With rev-vdW-DF2//r2SCAN+rVV10, we obtain for the reaction O-H* + HfCl4 → O-HfCl3* + HCl at a full inhibitor layer of ethanol (bound by EtOH + OH* → C2H5O* + H2O; 5.4 per nm²) on amorphous Al2O3 with 7.2 OH per nm² (1.11 nm² cell) (remark: not checked against measurements; one patch of a glass that a learned potential made; the slab has a lower form) a transition-state energy referenced to the reactants at infinite separation of 0.35 eV, an energy barrier with respect to the adsorbed state of 1.02 eV, a TS energy on the inhibited surface relative to that on the uninhibited surface, each at its best site of 1.67 eV, a ΔE_r for forming the adsorbed products from the non-interacting reactants of 0.31 eV and an overall reaction energy, separated reactants to separated products of 0.20 eV.
With rev-vdW-DF2//r2SCAN+rVV10, we obtain for the reaction O-H* + Ru(EtCp)2 → O-Ru(EtCp)* + EtCpH (Ru(EtCp)2 = bis(ethylcyclopentadienyl)ruthenium) at a full inhibitor layer of (dimethylamino)dimethyl(3,3,3-trifluoropropyl)silane (bound by SiMe2(C2H4CF3)(NMe2) + H* → SiC5H10F3* + C2H7N; 0.7 per nm²) on methylated amorphous SiO2 (a model of SiOCH), with 2.8 Si-CH3 and 1.4 OH per nm² (1.45 nm² cell) (remark: not checked against measurements; an unconfirmed saddle; includes a rearrangement of the surface; one patch of a glass that a learned potential made; the slab may have a lower form) a transition-state energy referenced to the reactants at infinite separation of 1.91 eV, an energy barrier with respect to the adsorbed state of 2.58 eV and a TS energy on the inhibited surface relative to that on the uninhibited surface, each at its best site of 0.70 eV.
Calculations on the reaction O-H* + MoCl5 → O-MoCl4* + HCl at a full inhibitor layer of (dimethylamino)trimethylsilane (bound by SiMe3(NMe2) + H* → SiC3H9* + C2H7N; 2.0 per nm²) on β-Si3N4(0001) with 6.0 OH and 6.0 NH per nm² (1.50 nm² cell) with rev-vdW-DF2//r2SCAN+rVV10 (remark: not checked against measurements; from a constrained structure, not a true saddle; the slab has a lower form) yield a transition-state energy referenced to the reactants at infinite separation of 1.67 eV, an energy barrier with respect to the adsorbed state of 2.04 eV and a TS energy on the inhibited surface relative to that on the uninhibited surface, each at its best site of 1.46 eV.
Calculations on the reaction HfCp(NMe2)3 → Hf(C5H5)(NMe2)2* + NMe2* (HfCp(NMe2)3 = (cyclopentadienyl)tris(dimethylamido)hafnium) at a full inhibitor layer of 1-hexyne (bound by BuCCH → C6H9* + ½ H2; 5.4 per nm²) on clean W(110) (1.48 nm² cell) with r2SCAN+rVV10 (remark: not checked against measurements; from a constrained structure, not a true saddle) yield a transition-state energy referenced to the reactants at infinite separation of 9.34 eV, an energy barrier with respect to the adsorbed state of 9.98 eV and a TS energy on the inhibited surface relative to that on the uninhibited surface, each at its best site of 12.30 eV.
With r2SCAN+rVV10, we obtain for the reaction Ta(NtBu)(NMe2)3 → C10H26N4Ta* + H* (by C-H scission; Ta(NtBu)(NMe2)3 = (tert-butylimido)tris(dimethylamido)tantalum) at a full inhibitor layer of aniline (bound by aniline → C6H6N* + ½ H2; 1.9 per nm²) on clean Ru(0001) (1.57 nm² cell) (remark: not checked against measurements) a transition-state energy referenced to the reactants at infinite separation of -0.41 eV, an energy barrier with respect to the adsorbed state of 0.74 eV, a TS energy on the inhibited surface relative to that on the uninhibited surface, each at its best site of 3.18 eV and a ΔE_r for forming the adsorbed products from the non-interacting reactants of -1.14 eV.
Calculations on the reaction O-H* + Hf(OtBu)4 → O-Hf(OtBu)3* + tBuOH (Hf(OtBu)4 = tetrakis(tert-butoxo)hafnium) at a full inhibitor layer of bis(dimethylamino)dimethylsilane (bound by SiMe2(NMe2)2 + H* → SiC4H12N* + C2H7N; 1.7 per nm²) on amorphous HfO₂ with 6.7 OH/nm² (1.19 nm² cell) with rev-vdW-DF2//r2SCAN+rVV10 (remark: not checked against measurements; a higher saddle may lie on the way; a surface atom is drawn up, over an unknown barrier; an unconfirmed saddle; one patch of a glass that a learned potential made) yield a transition-state energy referenced to the reactants at infinite separation of 0.72 eV and a TS energy on the inhibited surface relative to that on the uninhibited surface, each at its best site of 2.22 eV.